compound, space group, case, theory, remark, result
C, Fd-3m, "W_C, charge -1, spin 1/2, about D2d symmetry, nucleus: C with 4 C at 1.52 to 1.54 Å, 5.06 Å from the atom with the most spin, mean of 4 alike", DD-PBE0 on HSE06 geometries, -, ¹³C Fermi contact term a 3.58 MHz; axial component b of the carbon-13 hyperfine tensor (A∥ = a + 2b) 0.15 MHz; spin density integrated over the atom's Voronoi cell 0.002 electrons
wurtzite GaN, P63mc, "Li on Ga's site next to S on N's site, in its lowest form at each charge", HSEsol, not checked against measurements, "relaxation volume of the defect with charge +1, electron chemical potential at the VBM 11.9 Å³; relaxation volume of the defect with charge +1, electron chemical potential at the CBM 17.8 Å³; strain derivative of the defect formation energy, dE_f/dε, for biaxial tension in the (001) plane, q = +1, E_F at the VBM -320 meV/%; rate of change of the formation energy with uniaxial-stress tensile strain along [100], q = +1, Fermi energy at the valence band edge, lowest value over orientations -111 meV/%; max. dE_f/dε over orientations (uniaxial stress ∥ [100], tensile ε > 0, q = +1, E_F = E_VBM) -99 meV/%"
Re on Ni's site in amorphous Ni50Zr50, -, mean over sites, r2SCAN, a learned potential made the glass, electrons lost by Re according to Bader charge analysis -2.06 e; volume assigned to rhenium by Bader partitioning of the charge density 25.8 Å³; atomic magnetic moment of Re 0 μ_B; minimum interatomic distance to Re 2.55 Å
"O-deficient antipolar orthorhombic (Pbca) HfO2 with 3.12% of the O sites vacant, uncompensated", -, "clamped to the polar phase's (001) plane at +2% biaxial strain, in its own lowest orientation, Hf32O62 cell", r2SCAN+rVV10, -, Hf effective coordination number 6.6; average bond distance of Hf to its bonded neighbors 2.144 Å; O effective coordination number 3.4; average bond distance of O to its bonded neighbors 2.143 Å
the reaction SiH4* → SiH3* + H* on Ni/Si-terminated NiSi(111) precovered with 1.7 CH2CHCH2 per nm², -, 1.16 nm² cell, RPBE//rev-vdW-DF2, -, reverse barrier referenced to the products adsorbed separately 1.38 eV; saddle-point energy with respect to the gaseous reactant 0.38 eV
Hf0.5Zr0.5O2:Pr (18.8 cat%) in the monoclinic P21/c phase with compensating V_O on 4.69% of sites, -, "stress-free, one quasi-random Hf13Zr13Pr6O61 cell", HSE06 on r2SCAN+rVV10 geometries, not checked against measurements; the monoclinic phase is strongly distorted; 4f levels left out, calculated E_g (counting any defect levels) 5.19 eV
vacant O site near the boundary between non-crystalline La2O3 and non-crystalline SiO2, -, "4.1 Å into the amorphous La2O3 from interface 1, at a site bonded to 4 La, Fermi level at the VBM of amorphous La2O3, against O2 molecules", r2SCAN, one site in one model; a lower electronic state wasn't relaxed; not converged with the cell's size; not checked against measurements, formation energy (q = 0) 6.19 eV
"Si(100)-(2×1), with one NH2 and one H on each dimer, and every NH2 on the same side of the row", -, "reaction N-H* + Si2Cl6 → N-Si(SiCl3)Cl2* + HCl (first ligand exchange; SiCl3 = trichlorosilyl), 1.18 nm² cell", transition-state theory on HSE06-D3(BJ)//r2SCAN+rVV10 with a ωB97M-V cluster correction, r2SCAN+rVV10 missed its lab check on barriers, log10 of the barrier-crossing rate in s⁻¹ per vacant site from the gas phase at 200 °C and 1 Torr 3.4; log10 of the barrier-crossing rate in s⁻¹ per vacant site from the gas phase at 300 °C and 1 Torr 2.6; log10 of the barrier-crossing rate in s⁻¹ per vacant site from the gas phase at 400 °C and 1 Torr 2.1
"Co/m-WO3(001) (single adatom, clean surface)", -, unreacted with the surface, rev-vdW-DF2, the same calculation in r2SCAN+rVV10 missed its lab check; may include a change of the surface itself; an atom lies within the surface, energy released on adsorbing a free atom from vacuum (positive if exothermic) 3.71 eV
amorphous In-Ga-Zn oxide (In:Ga:Zn = 2:3:1), -, "O atom (of a hydroxyl; neighbours Ga at 1.88 Å (which has 4 O), In at 2.22 Å (5 O); H at 0.978 Å; 0.98 Å from the defect) at interstitial H (charge +1; as a hydroxyl; nearest metals Ga at 2.3 Å, Zn at 2.5 Å, In at 2.6 Å, Ga at 3.0 Å and In at 3.2 Å)", LAK with a full core hole on r2SCAN geometries, such values missed their lab check; a learned potential made the glass, O K-edge NEXAFS onset shift referenced to the same atom without the defect 1.97 eV; change in oxygen K-edge X-ray absorption centroid energy from that of the same atom without the defect 0.44 eV
the aqueous cleavage of the Sc-N bond of ScCl2(H2O)-NHSc(OH)2(H2O) (a cluster model of ScN) by water, -, "3 further explicit waters, in pure water, hydrolysis", ωB97M-V/SMD//B3LYP-D4, "this method missed its lab check; the metal has fewer neighbors than in many solids, so may react far more easily than its film; the metal may hold too few waters; ωB97M-V's barriers on metals are below measured ones; forms with a further bridge, which can be much lower, were left out", ΔE‡_elec(gas) contribution to ΔG‡ (25 °C) 111.1 kJ/mol; continuum solvation term of the activation Gibbs energy ΔG‡ at 25 °C -39.8 kJ/mol; zero-point component ΔE_ZPE of the Gibbs activation energy at 25 °C -7.8 kJ/mol; thermal enthalpy component of the free energy barrier at 25 °C -4.2 kJ/mol; −TΔS‡ at 25 °C 9.3 kJ/mol
Q³ α-cristobalite SiO2(101) surface (4.9 SiOH nm⁻²), -, "band of the antisymmetric Mo-Cl stretch of Cl bonded to Mo (mixed with the skeletal bend at Mo bonded to two Cl, N and two O; one mode per cell) at the reacting site after the step O-MoOCl3* + NH3 → O-MoOCl2(NH2)* + HCl (earlier: MoOCl4 binds at O-H and loses Cl as HCl), 1.6 nm² cell", rev-vdW-DF2, "not checked against measurements; the product may have lower forms; less sure, as it couples to atoms that were held", I_IR per cell (E ⊥ surface) 0.0 km/mol
MoH2Cp2 adsorbed on Si-terminated tetragonal MoSi2(112) precovered with 19.4 Mo per nm², -, 1.65 nm² cell, rev-vdW-DF2, "this method missed its lab check on clean surfaces; an adsorbate's ring lies on the surface, and has nearly left its metal; an adsorbed state may be short-lived", energy of adsorption (negative = exothermic) -4.43 eV
an extra Ca atom in amorphous Si2N2O, -, "charge 0, mean over cells", PBEsol on r2SCAN geometries, "not checked against measurements; a learned potential made the glass; the guest binds to a flaw of the glass in some cells; a lower path may be missing; the glass settles at the lowest site, which raises the barrier", diffusion barrier for 10 Å of travel starting at the global-minimum site 3.27 eV
gaseous HfH4, -, name: hafnium tetrahydride, ωB97M-V//ωB97X-D3(BJ), -, adiabatic electron affinity EA_ad 0.50 eV
GaAl3P4, P-43m, "interstitial K, an ordered alloy", DD-RSH-CAM + a hydrogenic model with r2SCAN's band mass, a lower state may be missing; this method missed its lab check, (+/0) donor level above the valence band 2.31 eV; (+/0) donor level below the conduction band 0.15 eV
NbAs (niobium arsenide), I41md, "unsupported (112) film with a thickness of 1.13 nm, made, 10 atomic layers, unlike faces with the top one Nb-terminated, with 3.2 Cl atoms/nm² adsorbed in an ordered layer on the top face, 300 K, current along [1-10]", r2SCAN, "not checked against measurements; magnetic here, unlike the bulk, perhaps spuriously; functionals differ widely on its moments; very sensitive to the Fermi level", ballistic conductance divided by width (G_b/W) 0.790 G₀/nm; specific ballistic conductance G_b/A 0.0541 ×10¹⁵ S/m²; (G_bal/A)/(G_bal/A)_bulk 0.962; electrical conductivity normalized to the bulk value for the same constant relaxation time 0.414; percentage of ballistic conductance carried by majority-spin electrons 90 %; ballistic conductance relative to the clean film along the same crystal direction 1.11
clean (111) surface of iridium, -, "band of the wag of CH2 bonded to two C (2 modes per cell) at the reacting site after the step Ru(EtCp)2 → C14H17Ru* + H* (Ru(EtCp)2 dissociates at a C-H bond of an ethyl's CH3), 1.0 nm² cell", PBEsol, such values missed their lab check in r2SCAN+rVV10; the product may have lower forms, intensity-weighted centroid of the harmonic frequencies 1262 cm^-1
elementary step SiH(CH3)3* → SiH(CH3)2* + CH3* on Mo(110) at an Br precoverage of 5.3 nm⁻², -, 1.12 nm² cell, rev-vdW-DF2, "this method missed its lab check on clean surfaces' barriers; the layer rearranges into a higher form than its reference, and a lower one may exist; only an estimate, as no saddle converged", "E_TS − E_IS, with the adsorbed reactant as initial state 0.64 eV"
monoclinic Ga2O3, -, "(Li_Ga–Sn_Ga) defect complex, in its lowest form at each charge", r2SCAN, the supercell may bias an open shell's anisotropy; not checked against measurements, "lowest diagonal component of the elastic dipole tensor in its principal axes, for charge state +1 and a Fermi level at the valence band edge (positive if it swells the crystal) 4.7 eV; second-largest principal value of the elastic dipole tensor P_ij at q = +1 with the Fermi level at the valence band edge (positive sign for expansion) 9.1 eV; largest principal value of the elastic dipole tensor in charge state +1 with the Fermi level at the VBM (positive for lattice expansion) 11.8 eV"
Ni, Fm-3m, "migration of the I interstitial, ferromagnetic, at rest I takes a site of Ni and pushes that atom out", PBEsol + harmonic transition-state theory on rescaled RPBE geometries and vibrations, "not checked against measurements; the lowest interstitial has a host atom off its site, which may take a high barrier to reach; in the undisturbed crystal it would dissolve less, bind to vacancies more strongly and perhaps move faster; the small cell strains the interstitial, raising its energy; the small cell strains the saddle, raising its energy; most of the impurity would be trapped at vacancies, so a measured diffusivity would be lower", "log₁₀[D(100 °C)/(m² s⁻¹)] -20.0; log₁₀[D(400 °C)/(m² s⁻¹)] -14.6; log₁₀[D(800 °C)/(m² s⁻¹)] -12.1; effective activation energy of diffusivity, −k_B d(ln D)/d(1/T), at 400 °C 0.89 eV; log₁₀ of the diffusivity prefactor in m²/s at 400 °C -7.9"
amorphous indium-zinc oxide (1:2 In:Zn), -, "O atom (bonded to 2 In and 2 Zn; 3.13 Å from the defect) at an O vacancy with one H 2.4 Å away (charge -1; as H on metal; the missing O was bonded to 2 In and 2 Zn; the metals nearest to the vacant site are In at 1.8 Å, Zn at 2.2 Å, In at 2.4 Å, Zn at 2.4 Å and Zn at 3.5 Å)", r2SCAN, "such values missed their lab check; a learned potential made the glass; it may ionize in a larger cell; metals trap two of the electrons, and in HSE06 such forms are almost never as stable as charge +1", ¹⁷O C_Q 2.05 MHz; η_Q 0.75
amorphous gallium-zinc oxide (2:1 Ga:Zn), -, "Zn atom (bonded to 4 O; 3.03 Å from the defect) at an O vacancy (charge +2; the missing O was bonded to 3 Ga and 1 Zn; nearest metals Ga at 2.4 Å, Ga at 2.4 Å, Ga at 2.5 Å, Zn at 2.7 Å and Zn at 3.0 Å)", LAK on r2SCAN geometries, such values missed their lab check; a learned potential made the glass; includes a lasting rearrangement of the glass, C_Q (e²qQ/h) of ⁶⁷Zn 20.0 MHz
W, Im-3m, "ordered alloy with Sn substituting for 1 of 16 W atoms, neutral W15Sn cell of symmetry Pm-3m, in tension along [100], other stresses relaxed", PBEsol, not checked against measurements; earlier instabilities weren't tested, ideal strength in tension (first peak of the true stress vs. strain curve) 22.6 GPa; engineering strain at the peak of the tensile stress–strain curve 12.5 %; relative change in theoretical tensile strength σ_th vs. the pure host -24.1 %